Computed values

At the r²SCAN molecular dynamics level, the recoil ejection of Se from the surface of monolayer WSe₂ (kick 25° from the outward normal at a random open azimuth to the Se atom, which has 3 Se-W bonds to the surface and is outermost, 1.51 nm² cell at 0 K, one trajectory after a recoil of 6.472 eV) shows a kinetic energy of the selenium atom's motion normal to the surface at 244.56 fs into the trajectory of 0.35 eV.